DFT results

With r2SCAN+D3(BJ), we obtain for tetragonal TiV(001) [P4/nmm] (12.9 Å thick) a surface energy of 2.0 J/m2.